{"formula": "Ga3Al4P4As3", "sg": "R3m", "case": "neutral arsenic-on-gallium antisite (site 1 of 3), 42-atom cell", "xc": "r²SCAN+D3(BJ)-ATM", "calculated maximum bandgap in the neighbourhood of the Fermi energy [eV]": 0.499, "calculated occupied-unoccupied gap [eV]": 0.499}
{"formula": "Ba3MnSn2O9", "sg": "P-3m1", "case": "Pb substituting for Sn, 1 in 4", "xc": "SOGGA", "calculated maximum bandgap in the neighbourhood of the Fermi energy [eV]": 0.493, "calculated occupied-unoccupied gap [eV]": 0.493}
{"formula": "ordered Ge0.1875Si0.8125", "sg": "Pmm2", "case": "neutral silicon-on-germanium antisite (site 3 of 3), 32-atom cell, Ge-rich", "xc": "rev-vdW-DF2", "remark": "doubtful: it includes the strain energy of another functional's geometry", "formation enthalpy [eV]": -0.12}
{"formula": "MoCo2", "sg": "P6_3/mmc", "xc": "DFT-r2SCAN", "formation energy per atom [eV atom⁻¹]": 0.20}
{"formula": "Li2CaGe", "sg": "Fm-3m", "case": "neutral Li interstitial, 64-atom cell, from the pure elements", "xc": "PET-MAD-S 1.6 (machine-learned potential)", "formation enthalpy [eV]": 1.92}
{"formula": "In4Ga2PAs5", "sg": "Pmm2", "xc": "DFT-HSE06", "calculated maximum bandgap in the neighbourhood of the Fermi energy [eV]": 0.669, "calculated occupied-unoccupied gap [eV]": 0.669}
{"formula": "Fe2Ni3Pt4", "sg": "Fmm2", "xc": "EAM (force field)", "G_Hill [GPa]": 53.22, "polycrystalline Young's modulus (Hill) [GPa]": 146.6, "max. Γ phonon freq. (computed cell) [cm⁻¹]": 253.5, "Fe5Pt4–Ni5Pt4 mixing energy (I4/mmm endmembers as reference) [meV atom⁻¹]": -1.906, "VRH Poisson's ratio": 0.377, "longitudinal wave speed cL in a polycrystal [km/s]": 4.121}
{"formula": "Pt5Sn", "sg": "C2/m", "case": "(100) surface, 8.3 Å film", "xc": "DFT-HSE06", "DOS within ~0.2 eV of EF [states/eV per atom]": 0.648}